First-principles data

InAg$_{6}$ (3$\bar{2}$$\bar{1}$2) (No. 148); DFT (r2SCAN); surface energy: 0.87 J/m2
GaTi$_{4}$C$_{2}$ (10$\bar{1}$0) (No. 194); r2SCAN+rVV10; surface energy: 2.51 J/m2
AlNi$_{4}$Zr$_{5}$ (121) (No. 83), no spin; DFT (r2SCAN); surface energy: 1.94 J/m2
Sn$_{4}$Au$_{4}$Ba$_{3}$ (114) (No. 71); DFT (PBEsol); surface energy: 0.60 J/m2
KBaCu2Te4 (I4mm), (102) surface; DFT (PBEsol); surface energy: 0.38 J/m2
Sc2SbS (P63/mmc), (10-11) surface; DFT (r2SCAN); surface energy: 0.91 J/m2
α-SrSiO$_{3}$ (110) (No. 15); r2SCAN+rVV10; surface energy: 0.98 J/m2
Ni$_{4}$Nb$_{4}$Si$_{7}$ (501) (No. 139), no spin; DFT (r2SCAN); surface energy: 2.14 J/m2
Mn$_{3}$BaO$_{6}$ (010) (No. 12); DFT (r2SCAN); surface energy: 0.66 J/m2
Ti2Si (I4/mcm), (112) surface; DFT (PBEsol); surface energy: 2.43 J/m2
ordered Ga$_{0.25}$Al$_{0.75}$As (310) (No. 215); DFT (r2SCAN); surface energy: 1.05 J/m2
Mn6RhPt (P4/mmm), (100) surface; DFT (r2SCAN); surface energy: 1.98 J/m2
CdAs2 (I4122), (411) surface; DFT (r2SCAN); surface energy: 0.55 J/m2
ordered Mg$_{0.5}$Hg$_{0.5}$Se (100) (No. 122); r2SCAN+rVV10; surface energy: 0.49 J/m2
Cr$_{2}$MnK$_{2}$S$_{6}$ (131) (No. 12); DFT (r2SCAN); surface energy: 0.43 J/m2
RbGeB3O7 (Pna21), (120) surface; DFT (r2SCAN) (remark: perhaps lowered by a distortion); surface energy: 0.45 J/m2
Mo$_{3}$Ta (001) (No. 71); DFT (r2SCAN); surface energy: 3.03 J/m2
In$_{2}$TeS$_{4}$ (100) (No. 87); DFT (r2SCAN); surface energy: 0.24 J/m2
Ba$_{5}$Sb$_{2}$O$_{2}$ (102) (No. 123); r2SCAN+rVV10; surface energy: 0.60 J/m2
CdAl4As4S (Cm), (11-4) surface; DFT (r2SCAN); surface energy: 0.77 J/m2
rhombohedral PrAgAl2(0001) slab (R-3m, rhombohedral); DFT (r2SCAN); surface energy: 1.22 J/m2
PdHf$_{2}$Sb$_{3}$ (113) (No. 115); DFT (PBEsol); surface energy: 1.12 J/m2
Al$_{2}$InN$_{3}$ (10$\bar{1}$0) (No. 186); DFT (r2SCAN); surface energy: 1.60 J/m2
A15 AuV$_{3}$ (111); DFT (r2SCAN); surface energy: 2.41 J/m2